| Compound | Symmetry | Case | Theory | Remark | Result |
|---|---|---|---|---|---|
| ordered Mg0.25Zn0.75Se | P-43m | niobium dopant on a zinc site, ordered alloy | DD-RSH-CAM | - | d_min(Nb–Se), q = 0 2.60 Å; distance of the Nb atom from the lattice site, charge 0 0.09 Å |
| the gas-phase ligand exchange BBr3 + GeH4 → BHBr2 + GeH3Br | - | - | PW6B95-D3(BJ)//ωB97X-D3(BJ) | not checked against measurements | ΔHr(T = 298 K) -12.3 kJ mol⁻¹ |